Task: estimate the r2SCAN result for Y4IrIn3 [P4/mmm, #123].
Answer: real part of the dielectric constant at a wavelength of 633 nm 1.4 and ε_2 at 633 nm 16

Task: estimate the r2SCAN result for Ca2Rh2Ge [C2/c, #15].
Answer: real part of the dielectric constant at a wavelength of 633 nm 1.4 and ε_2 at 633 nm 18

Q: What does r2SCAN give for La3Mg4Pt4 [Immm, #71]?
A: The real part of the dielectric constant at a wavelength of 633 nm is -6.6 and the ε_2 at 633 nm is 14.

Q: What does r2SCAN give for La2AgGa2 [C2/m, #12]?
A: The real part of the dielectric constant at a wavelength of 633 nm is -0.87 and the ε_2 at 633 nm is 19.

Task: estimate the r2SCAN result for CaMg2Pd [Cmcm, #63].
Answer: real part of the dielectric constant at a wavelength of 633 nm -13 and ε_2 at 633 nm 6.8

Q: What does r2SCAN give for Hf2Ir3Si [R-3m]?
A: The real part of the dielectric constant at a wavelength of 633 nm is -0.54 and the ε_2 at 633 nm is 19.

Task: estimate the r2SCAN result for Pt2In3 [P-3m1, #164].
Answer: real part of the dielectric constant at a wavelength of 633 nm 6.8 and ε_2 at 633 nm 27

Q: What does r2SCAN give for LaRhPdSn [P-6m2, #187]?
A: The real part of the dielectric constant at a wavelength of 633 nm is -1.8 and the ε_2 at 633 nm is 15.

Q: What does r2SCAN give for ScNiSi [Pnma, #62]?
A: The real part of the dielectric constant at a wavelength of 633 nm is 3.2 and the ε_2 at 633 nm is 19.

Q: What does r2SCAN give for Ca2Ag2Al3 [C2/m]?
A: The real part of the dielectric constant at a wavelength of 633 nm is -7.6 and the ε_2 at 633 nm is 17.

Q: What does r2SCAN give for La2PtAu2 [C2/m]?
A: The real part of the dielectric constant at a wavelength of 633 nm is -2.0 and the ε_2 at 633 nm is 11.

Task: estimate the r2SCAN result for YPdSb2 [P4/nmm].
Answer: real part of the dielectric constant at a wavelength of 633 nm -5.0 and ε_2 at 633 nm 9.6